| compound | symmetry | case | theory | result |
|---|---|---|---|---|
| MgHgTeSe | Cm | - | r2SCAN | length of lattice vector a 14.75 angstrom; cell parameter along the b axis 4.474 angstrom; c-axis length 7.635 angstrom; crystal density 5.790 g cm⁻³; average nearest-neighbor distance ⟨d_NN⟩ 2.667 angstrom; lattice angle β of the conventional cell 100.7 ° |
| CaLaRu2Sn2 intermetallic | P4mm, tetragonal | (001)-plane biaxial strain: +3% | HSE06 | lowest optical-branch frequency at the BZ center (negative for an imaginary mode) 77.48 cm⁻¹ |
| calcium zinc oxide CaZnO2 | Cmcm, orthorhombic | - | r2SCAN | heat of formation -2.39 eV atom⁻¹ |
| Au2Ag2In | C2/m | - | PBEsol | B_0 126 GPa |